1. orthorhombic AlCo4GaSn2 [Pmmm]: WC N(E) within ~0.2 eV of EF 0.413 states/eV per atom, spin polarization around the Fermi energy 11.34 %, highest spin moment of any atom 0.650 μB
2. tetragonal CN3TaTi3 [P4mm]: r2SCAN average volume per atom 10.0 Å3/atom
3. tetragonal As2BaMg2 [I4/mmm]: PBEsol theoretical smallest direct gap 0.856 eV
4. Ba2Zn2BiSbF2 [P4mm]: PET-MAD-S 1.6 (machine-learned potential) (remark: doubtful: the cell is unstable against strain in DFT) K0 39 GPa